Computed values

At the rev-vdW-DF2 level, trigonal RhPtP₂F₂ (P3m1, trigonal) (pressurized to 1.5 GPa) shows a unit-cell parameter a of 3.343 angstrom, a unit cell dimension c of 9.690 angstrom, a density of 7.046 g/cc, a nearest-neighbor distance averaged over all atoms of 2.289 angstrom and an average distance from the Rh site to its 6 nearest neighbors of 2.277 angstrom.